Computed values

LDA run on Li/In co-doped zinc-blende ZnO (8.33% Li and 8.33% In, as fractions of cation sites), stress-free, one quasi-random Zn40Li4In4O48 cell (remark: not checked against measurements) finished: lattice constant a = 4.513 Å
unimolecular rate theory on CCSD(T)//PBE0-D3(BJ) run on gaseous CHCCHCO, 10 Pa in 100 Pa of N2 (remark: the same calculation in ωB97M-V missed its lab check on main-group rates; faster routes may be missing; the fastest channel needs a change of spin, so may be far slower) finished: log₁₀ k_uni,tot (s⁻¹), upper bound for one-step decomposition at T = 100 °C = -13.9, log₁₀ k_uni,tot (s⁻¹), upper bound for one-step decomposition at T = 200 °C = -8.0, log₁₀ k_uni,tot (s⁻¹), upper bound for one-step decomposition at T = 300 °C = -4.3, log₁₀ k_uni,tot (s⁻¹), upper bound for one-step decomposition at T = 400 °C = -1.8, temperature at which the upper bound on the total single-step unimolecular decomposition rate constant reaches 0.01 s⁻¹ = 390 °C
r²SCAN on HSE06 geometries run on beta-Ga2O3 (C2/m), C on O's site next to interstitial H, charge 0, spin 1/2, on the O site with 3 Ga at a mean 1.91 Å, about Cs symmetry, nucleus: Ga with 4 O at 1.83 to 1.87 Å, 3.51 Å from the atom with the most spin, mean of 2 alike (remark: this charge is never the stable one) finished: spin-up minus spin-down electron count in the atom's Voronoi cell = -0.001 electrons
HSE06-D3//r²SCAN+rVV10 run on thiophene adsorbed on amorphous SiO2 with 2.1 OSiMe3 and 2.1 OH per nm², coverage 0.69 per nm², intact (remark: not checked against measurements; one small patch, and a learned potential made the glass; the surface is metastable, as it has a lower form) finished: binding energy to the surface (negative if bound) = -0.57 eV
r²SCAN with a full core hole run on amorphous In-Ga-Zn-O (In:Ga:Zn = 2:2:1), O atom (neighbours Zn at 1.95 Å (which has 4 O), In at 2.11 Å (5 O), In at 2.16 Å (6 O), In at 2.24 Å (6 O)), defect-free, quenched sample 3, 1 eV broadening, energy scale calibrated to ZnO's measured peak (remark: such values missed their lab check; a learned potential made the glass) finished: photon energy at which the O K-edge absorption cross section first reaches 0.25 Mb = 531.87 eV, O K-edge XAS centroid (528–548 eV) = 538.61 eV, 1st peak energy in O K-XANES (of 5 peaks) = 533.5 eV, photon energy of O K-edge absorption peak 2 of 5 = 535.3 eV, O K-edge absorption peak energy (3rd of 5 peaks) = 538.7 eV, X-ray absorption peak energy E_p (O K edge, 4th of 5 peaks) = 543.8 eV
r²SCAN+rVV10//rev-vdW-DF2 run on reaction 2 WOF4(g) + 3 SiCl4(g) + 6 H2(g) → W(s) + WO2F2(g) + 3 SiF2(g) + 12 HCl(g) (remark: this method missed its lab check, putting depositions too far uphill) finished: electronic reaction energy ΔE_r = 11.02 eV, reaction Gibbs energy at 200 °C with all gaseous species at partial pressures of 1 bar = 6.69 eV, reaction Gibbs energy at 300 °C with all gaseous species at partial pressures of 1 bar = 5.81 eV, reaction Gibbs energy at 400 °C with all gaseous species at partial pressures of 1 bar = 4.95 eV
r²SCAN-D4//ωB97X-D3(BJ) run on gas-phase bond fission of AlHBr yielding AlH + Br (remark: not checked against measurements) finished: BDE at 0 K = 3.35 eV
rev-vdW-DF2//r²SCAN+rVV10 run on bare monoclinic ZrO2(001), etch step *Zr + *OH + HF(g) → *Zr-F + H2O(g) (HF turning OH into H2O; once the site has reacted with 1 HF), 1.07 nm² cell (remark: not checked against measurements; a barrierless path may exist; a better way to the gas may need less; a lower path may exist; the surface is metastable, as it has a lower form) finished: overall barrier including desorption (largest rise from any state to a later one) = 1.62 eV